Simulation summary

| Crystal | System | Functional | Remark | Result |
|---|---|---|---|---|
| monoclinic HfO2 with a fluorinated (001) face carrying bridging fluorine at an areal density of 7.6 nm⁻² | surface Hf atom (bonded to 4 O and 2 F, and to O of the adsorbate; 1.0 Å below the adsorbate-free surface's top heavy atom) beside intact adsorbed H2O, surface concentration Γ = 0.95 nm⁻² | PBEsol ΔSCF on r2SCAN+rVV10 geometries | its lab check passed, but had no case like this; one of several forms of this termination; the surface is metastable, as it has a lower form; less sure for a transition metal in a compound | Hf 4f7/2 BE shift from the substrate signal 0.20 eV |
| α-cristobalite SiO2(101) with 4.9 single silanols per nm² | reaction O-Pd(acac)* + HCOOH → O-Pd(O2CH)* + Hacac (co-reactant's ligand exchange; following O-H* + Pd(acac)2 → O-Pd(acac)* + Hacac; the grafted Pd is bonded to one O and one OH of the surface), 1.63 nm² cell | transition-state theory on HSE06-D3(BJ)//r2SCAN+rVV10 | r2SCAN+rVV10 missed its lab check on barriers; the products lie above the transition state | log10 of the barrier-crossing rate in s⁻¹ per vacant site from the gas phase at 100 °C and 1 Torr -5.5; log10 of the barrier-crossing rate in s⁻¹ per vacant site from the gas phase at 200 °C and 1 Torr -4.1; log10 of the barrier-crossing rate in s⁻¹ per vacant site from the gas phase at 300 °C and 1 Torr -3.2; log10 of the barrier-crossing rate in s⁻¹ per vacant site from the gas phase at 400 °C and 1 Torr -2.5; log10 of the rate constant (s⁻¹) for reaction from the adsorbed state at 100 °C -4.9; log10 of the rate constant (s⁻¹) for reaction from the adsorbed state at 200 °C -1.1 |